Calculated properties

[hybrid DFT (HSE06)] KRb5Ag2Br4 in C2/m, -0.75% uniaxial strain along [100]: longest Rb bond length in the first coordination shell = 3.655 Å, mean ε_trans = 0.227 %